At the r2SCAN+rVV10 level, CaB2S4 (I-4) shows a density of 2.56 g/cm³, a formation energy with respect to competing phases of 63 meV/atom and a cohesive energy of the solid of 4.89 eV atom⁻¹.
According to r2SCAN+rVV10, 2H-niobium diselenide has a density of 6.22 g/cm³, a formation energy with respect to competing phases of -48 meV/atom, a cohesive energy of the solid of 5.07 eV atom⁻¹ and a D(EF) of 0.33 per eV per atom. Measurements on it find a density of 6.3 g/cm³ (2H).
According to r2SCAN+U, Ca2CoTaO6 (C2/m, monoclinic) (without spin polarization) has a density of 6.24 g/cm³.
At the r2SCAN+D4 level, rhodium oxyhydroxide (R3m, rhombohedral) shows a density of 6.14 g/cm³ and a formation energy with respect to competing phases of 58 meV/atom.
At the r2SCAN level, Na2TaNbS4 (P-6m2) shows a density of 5.24 g/cm³, a formation energy with respect to competing phases of 0 meV/atom and a cohesive energy of the solid of 4.95 eV atom⁻¹.
At the r2SCAN level, RuZn3 (I4/mmm) shows a density of 9.11 g/cm³, a formation energy with respect to competing phases of 61 meV/atom, a cohesive energy of the solid of 2.79 eV atom⁻¹ and a D(EF) of 0.39 per eV per atom.
According to r2SCAN, InTaS2 (P6_3/mmc, hexagonal) has a density of 7.13 g/cm³, a formation energy with respect to competing phases of -31 meV/atom, a cohesive energy of the solid of 5.07 eV atom⁻¹ and a D(EF) of 0.35 per eV per atom.
At the rev-vdW-DF2 level, zinc cyanamide (I-4m2, tetragonal) shows a density of 3.33 g/cm³ and a formation energy with respect to competing phases of -81 meV/atom.
According to r2SCAN+rVV10, B2 ScRu (Pm-3m) has a density of 7.52 g/cm³, a formation energy with respect to competing phases of -39 meV/atom, a cohesive energy of the solid of 6.00 eV atom⁻¹ and a D(EF) of 0.76 per eV per atom. Experimentally, it has a density of 7.4 g/cm³ (B2).
According to r2SCAN, YB2C2 (Pbcn, orthorhombic) has a density of 4.04 g/cm³, a formation energy with respect to competing phases of 125 meV/atom, a cohesive energy of the solid of 6.76 eV atom⁻¹ and a D(EF) of 0.25 per eV per atom.
At the r2SCAN level, titanium arsenide (Fm-3m, cubic) shows a density of 5.89 g/cm³ and a cohesive energy of the solid of 4.73 eV atom⁻¹.
At the r2SCAN level, SrPd3As (P4mm, tetragonal) shows a density of 7.96 g/cm³, a formation energy with respect to competing phases of -41 meV/atom and a D(EF) of 0.36 per eV per atom.
At the r2SCAN+rVV10 level, Ti2GaH (I4/mcm, tetragonal) shows a density of 5.48 g/cm³, a formation energy with respect to competing phases of -36 meV/atom, a cohesive energy of the solid of 4.38 eV atom⁻¹ and a D(EF) of 0.49 per eV per atom.
According to r2SCAN+D3, (HF)3(NF3) (R-3, rhombohedral) has a density of 1.91 g/cm³ and a formation energy with respect to competing phases of 16 meV/atom.
According to PBEsol, LuIr2B2 (I4/mmm) has a density of 15.15 g/cm³ and a D(EF) of 0.34 per eV per atom.
At the r2SCAN level, Li2Ca3C4 (I4/mmm, tetragonal) shows a density of 2.12 g/cm³, a formation energy with respect to competing phases of 140 meV/atom, a cohesive energy of the solid of 4.50 eV atom⁻¹ and a D(EF) of 0.35 per eV per atom.